Calculated properties

When ThRh3 (110) with an In (101) overlayer, lattice match 4 is calculated with r²SCAN+rVV10, the ideal work of separation (W_sep) is 3.33 J m-2, the shortest nearest-neighbor distance across the interface is 2.60 Å and the work function difference (film minus the substrate) is -0.300 eV.
When Li3PO4 (110) with a RbAlF4 (100) overlayer, lattice match 2 is calculated with r²SCAN+rVV10, the ideal work of separation (W_sep) is 0.871 J m-2, the shortest nearest-neighbor distance across the interface is 1.73 Å and the interface dipole is -0.403 eV.
We ran r²SCAN+rVV10 on P213 PdGa(100) on Fm-3m Cu(110), fit 4 and found that its ideal work of separation (W_sep) is 2.78 J m-2, its shortest nearest-neighbor distance across the interface is 2.30 Å and its work function difference (film minus the substrate) is -0.00608 eV.
We ran r²SCAN+rVV10 on PrB6 (111) with an In (101) overlayer and found that its ideal work of separation (W_sep) is 1.01 J m-2, its shortest nearest-neighbor distance across the interface is 2.60 Å and its work function difference (film minus the substrate) is -0.160 eV.
We ran r²SCAN+rVV10 on P63/mmc VP(10-10) on I41/a SrAu2O4(101) (remark: this method failed a lab check: work of separation) and found that its ideal work of separation (W_sep) is 2.41 J m-2.
When R-3m RbLuS2(0001) on P-6m2 GaSe(0001) is calculated with r²SCAN+rVV10, the ideal work of separation (W_sep) is 0.298 J m-2, the shortest nearest-neighbor distance across the interface is 3.71 Å and the interface dipole is -2.87 eV.
When BaSnO3 (100) with a FeP2 (101) overlayer is calculated with r²SCAN+rVV10, the ideal work of separation (W_sep) is 2.24 J m-2, the shortest nearest-neighbor distance across the interface is 1.64 Å and the interface dipole is 0.540 eV.
We ran r²SCAN+rVV10 on Zr3O (11-23) with a Zr (10-11) overlayer, lattice match 2 and found that its ideal work of separation (W_sep) is 3.97 J m-2, its shortest nearest-neighbor distance across the interface is 2.26 Å and its work function difference (film minus the substrate) is 0.113 eV.
We ran r²SCAN+rVV10 on I4/mmm Sr4P2O(001) on Fm-3m CdO(100) and found that its ideal work of separation (W_sep) is 0.964 J m-2, its shortest nearest-neighbor distance across the interface is 2.46 Å and its interface dipole is -0.688 eV.
We ran r²SCAN+rVV10 on Na3P (10-11) with a RuSi (100) overlayer and found that its ideal work of separation (W_sep) is 1.39 J m-2, its shortest nearest-neighbor distance across the interface is 2.33 Å and its interface dipole is 3.17 eV.
We ran r²SCAN+rVV10 on Im-3m Cr(100) on Cmcm ScSi(001), fit 3 and found that its ideal work of separation (W_sep) is 2.71 J m-2, its shortest nearest-neighbor distance across the interface is 2.46 Å and its work function difference (film minus the substrate) is 0.0993 eV.
When Fm-3m ZrN(100) on I4/mmm VNi3(001) is calculated with r²SCAN+rVV10, the ideal work of separation (W_sep) is 3.23 J m-2, the shortest nearest-neighbor distance across the interface is 2.12 Å and the work function difference (film minus the substrate) is -2.48 eV.
When monoclinic MoO2 (10-1) with a LaGa2 (0001) overlayer is calculated with r²SCAN+rVV10, the ideal work of separation (W_sep) is 2.85 J m-2, the shortest nearest-neighbor distance across the interface is 2.18 Å and the work function difference (film minus the substrate) is -1.39 eV.
We ran r²SCAN+rVV10 on SiGe (110) with a Sn (100) overlayer (remark: this method failed a lab check: work of separation) and found that its ideal work of separation (W_sep) is 1.41 J m-2.
When Ba2ZnSb2 (010) with a Pt (111) overlayer is calculated with r²SCAN+rVV10 (remark: this method failed a lab check: work of separation), the ideal work of separation (W_sep) is 2.03 J m-2.
When Ga2AsP (100) [zincblende (110)] with a Mg2Si (111) overlayer is calculated with r²SCAN+rVV10, the ideal work of separation (W_sep) is 0.864 J m-2, the shortest nearest-neighbor distance across the interface is 2.45 Å and the interface dipole is -1.67 eV.